At the r2SCAN+U level, Mo₂Zn₃O₉ (space group P2₁/m) shows a shear modulus of 28 GPa and a Young's modulus of 71 GPa.
Measurements on Nb2SnC (P63/mmc) find a Young's modulus of 216 GPa (211 MAX phase). At the DFT-r2SCAN level, Nb2SnC MAX phase (space group P63/mmc) shows a shear modulus of 85 GPa and a Young's modulus of 220 GPa.
At the DFT-r2SCAN level, ZnAs (space group Pbca) shows a shear modulus of 44 GPa and a Young's modulus of 111 GPa.
At the DFT-r2SCAN level, Pb₂Pt₃Te₂ (space group R3̄m) shows a shear modulus of 9 GPa and a Young's modulus of 25 GPa.
According to DFT-r2SCAN, Er6MnTe2 (space group P-62m) has a shear modulus of 34 GPa and a Young's modulus of 86 GPa.
According to DFT-r2SCAN, Ga₇Fe₅Nd (space group Imm2) has a shear modulus of 65 GPa and a Young's modulus of 164 GPa.
According to DFT-PBEsol, Ti₅Sc₃N₈ (space group R3̄m) has a shear modulus of 193 GPa and a Young's modulus of 467 GPa.
At the DFT-r2SCAN level, Bi₂Au₆Ca (space group P3m1) shows a shear modulus of 23 GPa and a Young's modulus of 65 GPa.
At the r2SCAN+rVV10 level, BiBa₆P₃ (space group P2₁/m) shows a shear modulus of 12 GPa and a Young's modulus of 31 GPa.
At the DFT-PBEsol level, eta-Ni₂Nb₃Si shows a shear modulus of 62 GPa and a Young's modulus of 168 GPa.
At the DFT-r2SCAN level, Pd₂LuSi (space group Pnma) shows a shear modulus of 58 GPa and a Young's modulus of 153 GPa.
According to r2SCAN+rVV10, CuCa₂LiN₂ (space group P4₂/mnm) has a shear modulus of 46 GPa and a Young's modulus of 117 GPa.
According to r2SCAN+U, SrV₂O₁₀P₂ (space group Fdd2) has a shear modulus of 67 GPa and a Young's modulus of 168 GPa.
At the DFT-r2SCAN level, LiCN (space group Pnma) shows a shear modulus of 4 GPa and a Young's modulus of 11 GPa.
At the DFT-r2SCAN level, CaPbTi2O6 (space group Pmc21) shows a shear modulus of 63 GPa and a Young's modulus of 162 GPa.
At the DFT-r2SCAN level, MgCu₂SiTe₃S (space group Cm) shows a shear modulus of 25 GPa and a Young's modulus of 65 GPa.
According to r2SCAN+D4, BiY₄Te₃ (space group R3̄m) has a shear modulus of 31 GPa and a Young's modulus of 80 GPa.
At the DFT-r2SCAN level, Sr₂N (space group R3̄m) shows a shear modulus of 11 GPa and a Young's modulus of 29 GPa.
According to r2SCAN+rVV10, In₃LaS₆ (space group P2₁/m) has a shear modulus of 29 GPa and a Young's modulus of 78 GPa.
At the r2SCAN+rVV10 level, InAsO₃ (space group Pnma) shows a shear modulus of 63 GPa and a Young's modulus of 162 GPa.
At the DFT-r2SCAN level, CuCoMnGe₂ (space group P3m1) shows a shear modulus of 64 GPa and a Young's modulus of 164 GPa.
According to r2SCAN+rVV10, ScTe (space group P6₃/mmc) has a shear modulus of 35 GPa and a Young's modulus of 91 GPa.
According to DFT-r2SCAN, ordered MgSe₀.₂S₀.₈ (space group R3̄m) has a shear modulus of 55 GPa and a Young's modulus of 133 GPa.
According to DFT-r2SCAN, IrMnO₄ (space group I4₁md) has a shear modulus of 112 GPa and a Young's modulus of 294 GPa.